DFT results

We ran transition-state theory on r²SCAN+rVV10 on the reaction GeH2(g) + H* → GeH3* (insertion in a surface bond) at a surface Si atom on Si(001)-(2×1)-H surface (2.36 nm² simulation cell) (remark: not checked against measurements) and found that its log10 of the rate constant in s⁻¹ from the adsorbed state at 400 °C is 12.2.
When the etch step (*O)3SiF + HF(g) + iPrOH(g) → (*O)2SiF2 + *OH + CH3(CH(CH3)(OH))(g) (HF breaking the Si-O back bond, with iPrOH as the proton's relay) on (101) surface of α-cristobalite SiO2 with a single-silanol density of 4.9 nm⁻² (lateral cell size: 1.63 nm²) is calculated with transition-state theory on rev-vdW-DF2//r²SCAN+rVV10 (remark: r2SCAN+rVV10 missed its lab check on barriers; a higher saddle may lie on the way; a lower path may exist; the products lie above the transition state), the log10 of the rate constant in s⁻¹ for reaction from the adsorbed state at 25 °C is -12.2, the log10 of the rate constant in s⁻¹ for reaction from the adsorbed state at 250 °C is -1.9 and the log10 of the rate constant in s⁻¹ for reaction from the adsorbed state at 600 °C is 3.6.
When the etch step (*Ge)(*GeH)(*Si)Si(OH) + HF(g) + HF(g) → (*Ge)(*Si)SiF(OH) + *GeH2 + HF(g) (HF breaking the Si-Ge dimer bond, with a second HF as the proton's relay) on Si0.5Ge0.5(100) surface with OH on the Si atom and H on the Ge atom of every dimer, on alternating sides of the dimer row (Si site with initial bond lengths Si–O 1.66 Å, Si–Si 2.36 Å, Si–Ge 2.40 and 2.46 Å, cleavage of the 2.46 Å bond, 1.22 nm² surface cell) is calculated with transition-state theory on HSE06-D3(BJ)//r²SCAN+rVV10 (remark: r2SCAN+rVV10 missed its lab check on barriers; one random arrangement of the alloy), the log10 of the rate constant in s⁻¹ for reaction from the adsorbed state at 25 °C is -11.4, the log10 of the rate constant in s⁻¹ for reaction from the adsorbed state at 250 °C is -1.2 and the log10 of the rate constant in s⁻¹ for reaction from the adsorbed state at 600 °C is 4.2.